compound	case	theory	remark	surface stress σ_s parallel to the 5.08 Å side of the cell (+ tensile, − compressive) [N/m]	surface stress perpendicular to the 5.08 Å cell edge (tensile positive) [N/m]	absolute off-diagonal component of the surface stress tensor, with one axis along the 5.08 Å cell edge [N/m]
substrate-free ZrO2 film 8 cation layers thick, cut parallel to the (112) plane of the tetragonal P42/nmc crystal	indexed on a 3.6 × 3.6 × 5.2 Å cell, with 1 × (3 O replaced by 2 N) on each face per 37 Å² cell	r2SCAN+rVV10	not checked against measurements; it may have no barrier to the lower form; only metastable	-3.71	4.23	0.34